First-principles data

compound  symmetry  method  remark  highest-frequency Γ mode without LO–TO splitting [cm^-1]
BiMn2O2(AsO4)  Pnma  r2SCAN+U  has imaginary modes; without LO-TO splitting  900
CrTeS  F-43m, cubic  r2SCAN  without LO-TO splitting  371
Rb3PO4  Pnma, orthorhombic  r2SCAN  without LO-TO splitting  1031
In2VO5  Pna2_1, orthorhombic  r2SCAN+U  without LO-TO splitting  795
Rb3Sc(OH)6  R-3c, rhombohedral  r2SCAN  has imaginary modes; without LO-TO splitting  3805
InGeO3  C2/c, monoclinic  r2SCAN  has imaginary modes; without LO-TO splitting  854
ZnMoN2  P6_3mc, hexagonal  r2SCAN  without LO-TO splitting  870
Ni2MnGa  I4/mmm  r2SCAN  without LO-TO splitting  269
ordered In0.5Ga0.5S  I4/mcm, tetragonal  r2SCAN  without LO-TO splitting  397
MgNiGeO4  Imma, orthorhombic  r2SCAN+U  without LO-TO splitting  767
defect chalcopyrite HgAl2Te4  -  r2SCAN+rVV10  without LO-TO splitting  332
Li2ZnGeO4  Pc, monoclinic  r2SCAN  without LO-TO splitting  751